formula, space group, system, method, remark, result
Sn2InSb, #160, -, DFT-PBEsol, -, "mean density of states in a window of roughly ±0.2 eV centred on EF 0.531 states/eV per atom; average band velocity magnitude at EF 9.203 10⁵ m/s; Drude plasma energy ħω_p averaged over directions 7.310 eV; ħω_p,ab 6.610 eV; bare c-axis plasma frequency ωp,c 8.539 eV; product of resistivity and electron mean free path, averaged over directions 10.54 10⁻¹⁶ Ω m²"
AlCuRu2, #123, on the lattice of Pt2CuAl, LAK, -, mean density of states in a window of roughly ±0.2 eV centred on EF 0.946 states/eV per atom; average band velocity magnitude at EF 3.606 10⁵ m/s
V3ZrC4, #221, on the lattice of ZrTa3C4, DFT (r2SCAN), -, mean density of states in a window of roughly ±0.2 eV centred on EF 0.678 states/eV per atom
WVCN, #31, -, hybrid DFT (HSE06), -, mean density of states in a window of roughly ±0.2 eV centred on EF 0.066 states/eV per atom
Ca3Zn, P-6m2, -, DFT (LDA), -, mean density of states in a window of roughly ±0.2 eV centred on EF 1.183 states/eV per atom
Ti2Se3, R-3c, +1% biaxial strain in the (0001) plane, DFT (r2SCAN), -, mean density of states in a window of roughly ±0.2 eV centred on EF 0.519 states/eV per atom; strain energy 0.906 meV per atom; ⟨σ∥⟩ (tension positive) 0.997 GPa
ZrHfSe2Te2, #12, -, rVV10, -, mean density of states in a window of roughly ±0.2 eV centred on EF 0.167 states/eV per atom; polycrystalline shear modulus in the Voigt-Reuss-Hill approximation 19.82 GPa; polycrystalline Young's modulus (Hill) 48.59 GPa; ν_VRH 0.226
Pt2NiCuAl2, R3m, +4.5% shear strain between [1-100] and [11-20], hybrid DFT (HSE06), -, mean density of states in a window of roughly ±0.2 eV centred on EF 0.301 states/eV per atom; strain energy 0.657 meV per atom; σ_shear 0.243 GPa
PbSi3CGe3, #160, -, DFT (r2SCAN), -, mean density of states in a window of roughly ±0.2 eV centred on EF 0.040 states/eV per atom
Pt2SnSe6, #164, +1.5% biaxial strain in the (0001) plane, HSE06+D3(BJ), -, mean density of states in a window of roughly ±0.2 eV centred on EF 0.090 states/eV per atom; strain energy 5.309 meV per atom; ⟨σ∥⟩ (tension positive) 2.629 GPa
Au3Ni, #123, "-4.5% biaxial strain in the (001) plane, other dimensions held", r²SCAN+rVV10, -, mean density of states in a window of roughly ±0.2 eV centred on EF 0.450 states/eV per atom; average band velocity magnitude at EF 6.573 10⁵ m/s; strain energy 83.11 meV per atom; ⟨σ∥⟩ (tension positive) -21.63 GPa
Ga2Zn2AlBa, #164, -, PBEsol+D3(BJ), doubtful, mean density of states in a window of roughly ±0.2 eV centred on EF 0.446 states/eV per atom
IrNbTaTi, #216, -, r²SCAN+SOC, -, mean density of states in a window of roughly ±0.2 eV centred on EF 0.737 states/eV per atom; average band velocity magnitude at EF 3.591 10⁵ m/s
YLiAu4, R3m, on the lattice of YPdAu4, HSEsol, -, mean density of states in a window of roughly ±0.2 eV centred on EF 0.370 states/eV per atom
CuCrTe4, #10, -3% biaxial strain in the (100) plane, DFT (LDA), -, mean density of states in a window of roughly ±0.2 eV centred on EF 0.447 states/eV per atom; spin polarization ratio near the Fermi energy -22.47 %; highest spin magnetic moment among all atomic sites 2.624 Bohr magnetons
VZrTiSe6, #146, -, hybrid DFT (HSE06), -, mean density of states in a window of roughly ±0.2 eV centred on EF 0.279 states/eV per atom; spin polarization ratio near the Fermi energy 50.24 %; highest spin magnetic moment among all atomic sites 1.693 Bohr magnetons
PdAl, P213, -1% biaxial strain in the (001) plane, MS1, -, mean density of states in a window of roughly ±0.2 eV centred on EF 0.252 states/eV per atom; strain energy 2.620 meV per atom; ⟨σ∥⟩ (tension positive) -3.075 GPa
Ga2Au2P2SbAs, #3, -, DFT (LDA), -, mean density of states in a window of roughly ±0.2 eV centred on EF 0.315 states/eV per atom
NiAs-type AlAs, -, -, hybrid DFT (HSE06), -, mean density of states in a window of roughly ±0.2 eV centred on EF 0.141 states/eV per atom
ordered Sr1.5Ca0.5Li, #123, on the lattice of Sr3CaZn2, WC, -, mean density of states in a window of roughly ±0.2 eV centred on EF 1.003 states/eV per atom
VHfS2Se2, #12, -, rev-vdW-DF2, -, mean density of states in a window of roughly ±0.2 eV centred on EF 0.481 states/eV per atom; spin polarization ratio near the Fermi energy 82.53 %; highest spin magnetic moment among all atomic sites 1.109 Bohr magnetons
A15 W, -, -, hybrid DFT (HSE06), doubtful, mean density of states in a window of roughly ±0.2 eV centred on EF 0.216 states/eV per atom
In4AsBi3, #215, on the lattice of Ga4AsBi3, OFR2, -, mean density of states in a window of roughly ±0.2 eV centred on EF 0.018 states/eV per atom
SnCu2Au2Sb, #107, "+2% biaxial strain in the (001) plane, other dimensions held", DFT (r2SCAN), -, mean density of states in a window of roughly ±0.2 eV centred on EF 0.290 states/eV per atom; ⟨σ∥⟩ (tension positive) 3.493 GPa